Computed values

Ag2SnSSe2(0 1 0) surface (space group #36), 7.2 Å slab by DFT-LDA → CBM depth below vacuum 4.90 eV
Ru2NiAl2(1 1 0) surface (space group #107), 8.3 Å slab by HSE12 (remark: doubtful: it includes the strain energy of another functional's geometry) → E_surf 2.07 J/m²